Computed values

When CaPPd [P6₃/mmc, no. 194] (keeping the SrPdP lattice) is calculated with PBEsol, the C33 is 77.44 GPa, the C44 is 19.14 GPa, the Poisson's ratio νH in the Hill approximation is 0.298, the polycrystalline P-wave velocity is 4.621 km/s, the transverse sound velocity vt of the polycrystalline aggregate is 2.480 km/s and the θD from elastic constants is 296.7 K.
We ran r2SCAN on BiFrKNa [P-3m1, no. 164] and found that its C33 is 11.17 GPa, its C44 is 7.24 GPa, its Poisson's ratio νH in the Hill approximation is 0.230, its polycrystalline P-wave velocity is 2.098 km/s, its transverse sound velocity vt of the polycrystalline aggregate is 1.242 km/s and its θD from elastic constants is 114.7 K.